compound, space group, system, theory, remark, result
LaMnGe, P4/nmm, "Sn substituting for Ge, 1 in 8", r2SCAN+rVV10, doubtful: it includes the strain energy of another functional's geometry, energy of substitution 0.30 eV
orthorhombic IrRuSnTi, "Imm2, No. 44", -, SG4, -, DOS near E_F (about ±0.4 eV) 0.368 states/eV per atom